First-principles data

We ran r2SCAN+rVV10 on WAg5Zn4 (P4/mmm, #123) and found that its calculated Eg is 0.00 eV.
We ran DD-r2SCANH on SrPdBr6 (R-3, #148) (+2% uniaxial strain along [1-100], other dimensions held) and found that its calculated Eg is 2.10 eV.
When SNF (P-42_1c, #114) (at 1 GPa) is calculated with rev-vdW-DF2, the calculated Eg is 3.18 eV.
When SnCd3STe3 (P3m1, #156) is calculated with r2SCAN (remark: doubtful: the gap is so narrow that the bands may be crossed or inverted), the calculated Eg is 0.13 eV.
We ran r2SCAN on Cu8Ge (I4/mmm, #139) (+0.5% biaxial strain in the (001) plane) and found that its calculated Eg is 0.00 eV.
When KYSiSe2S2 (P2_1, #4) is calculated with SCAN+rVV10, the calculated Eg is 2.87 eV.
When WC-type ruthenium monoboride (at 1.5 GPa) is calculated with PBEsol, the calculated Eg is 0.00 eV.
We ran HSE06 on SrSbS4 (P-1, #2) and found that its calculated Eg is 1.80 eV.
When C6N6O3 (P2_1, #4) is calculated with r2SCAN+D3(BJ), the calculated Eg is 2.92 eV.
We ran HSE06 on CuNbO3 (P21/c) (-0.8% biaxial strain in the (100) plane) and found that its calculated Eg is 1.83 eV. In experiments on unstrained CuNbO3 (monoclinic, C2/m), the band gap is 2.0 eV.
When aluminum selenide (Pna2_1, #33) (at 3 GPa) is calculated with HSE06, the calculated Eg is 1.77 eV. As measured, Al2Se3 (α) at ambient pressure has a band gap of 3.1 eV.
We ran LDA on MoMnFeZn (F-43m, #216) (-4.5% biaxial strain in the (001) plane) and found that its calculated Eg is 0.00 eV.
We ran HSE06 on MgPbSe2 (P4/mmm, #123) and found that its calculated Eg is 0.00 eV.
When Ca3Sc3Ge2TaO14 (P321) (on the lattice of Ca3Sc3Si2TaO14) is calculated with HSE06, the calculated Eg is 6.05 eV.
We ran r2SCAN-L on C4H2N2Te4 (P2_1/c, #14) (at 4.5 GPa) and found that its calculated Eg is 0.00 eV.
When MoIr3Co2 (P-6m2, #187) is calculated with HLE17, the calculated Eg is 0.00 eV.
We ran vdW-DF3-opt2 on dicalcium nitride (R-3m, #166) and found that its calculated Eg is 0.00 eV.
We ran PBEsol on TaCd12 (Im-3, #204) and found that its calculated Eg is 0.00 eV.
We ran PBEsol on SrPbSn2O6 (I-42m, #121) (-1.5% biaxial strain in the (100) plane) and found that its calculated Eg is 1.65 eV.
We ran LDA on Ca2MnSe3 (Cmcm, #63) (spins ferromagnetic) and found that its calculated Eg is 0.44 eV.
When KAgHgS2 (C2/m) (+3% biaxial strain in the (010) plane, other dimensions held) is calculated with evGW@r2SCAN, the calculated Eg is 1.11 eV.
We ran evGW0@r2SCAN on Li4Sr4Bi3Sb (I4mm, #107) (+0.75% uniaxial strain along [100]) and found that its calculated Eg is 1.40 eV.
When Al2SSe2 (I4_1md, #109) (at 1 GPa) is calculated with M06, the calculated Eg is 4.19 eV.
When Sn2As2Se5 (P-3m1, #164) (+1.5% shear strain between [1-100] and [0001]) is calculated with mTASK, the calculated Eg is 0.49 eV.
When V2SSe3 (Pmn2_1, #31) (-1.5% biaxial strain in the (001) plane) is calculated with r2SCAN+rVV10, the calculated Eg is 0.00 eV.
When CrCoPt6 (P4mm, #99) is calculated with HSE06, the calculated Eg is 0.00 eV.
When Sr2TaNO3 (Immm, #71) (at 4 GPa) is calculated with M11, the calculated Eg is 7.05 eV.
When Pt5LiAg2 (I4/mmm) (-1.5% biaxial strain in the (001) plane) is calculated with PBEsol, the calculated Eg is 0.00 eV.
When vanadium ditelluride (Pa-3, #205) is calculated with LDA, the calculated Eg is 0.00 eV.
When Sc2AuIn3 (P3m1, #156) is calculated with r2SCAN, the calculated Eg is 0.00 eV.
We ran LC-ωPBE on alpha-carbon tetrafluoride and found that its calculated Eg is 17.67 eV.
When Ti2RuNi2Si5 (I4mm, #107) (I4mm order with 69% unlike pairs) is calculated with HSEsol, the calculated Eg is 0.00 eV.